First-principles data

| formula | space group | theory | remark | net spin moment [μB/atom] | experimental value |
|---|---|---|---|---|---|
| CuEr2Ge4O12 | P-1 | r²SCAN | 4f moments left out; the magnetic order is undecided | 0.05 | - |
| ordered Mg0.25Zn0.75O | Pmn21 | r2SCAN+rVV10 | - | 0.00 | - |
| barium lanthanum telluride (BaLa2Te4) | I-42d | r2SCAN+rVV10 | - | 0.00 | - |
| orthorhombic FeO3Y | Pnma | r2SCAN+U | - | 0.00 | - |
| ordered FeGe0.5Si0.5 | P4/mmm | PBEsol | - | 0.00 | FeGe0.5Si0.5 (alloy, P213): saturation moment per atom 0.1 μB (polycrystal, spontaneous moment) |
| intermetallic KPdSn3 | I4mm | r²SCAN | - | 0.00 | - |
| bismuth neptunium oxide (Bi6NpO12) | R-3 | r²SCAN | the magnetic order is undecided | 0.05 | - |
| AsLiSe2 | Cc | vdW-DF3-opt2 | - | 0.00 | - |
| samarium magnesium silicide (SmMg2Si2) | P4/mmm | r²SCAN | 4f moments left out | 0.00 | - |
| magnesium indium rhenium fluoride (Mg7In8ReF40) | P-1 | r²SCAN | the magnetic order is undecided | 0.04 | - |
| ScCo6As4 | P-6m2 | r²SCAN | - | 0.00 | - |
| Pd5CdAs | P4/mmm | r²SCAN | - | 0.00 | - |
| ordered AgGa0.5Al0.5S2 | I-4 | r2SCANh | - | 0.00 | - |
| strontium cobalt oxide (Sr2Co2O5) | Cc | r²SCAN | - | 0.00 | - |
| magnesium silicide (Mg3Si2) | P4/mbm | revTPSS | - | 0.00 | - |
| scandium rhodium zinc boride (ScRh18Zn10B8) | P4/mbm | r²SCAN | - | 0.00 | - |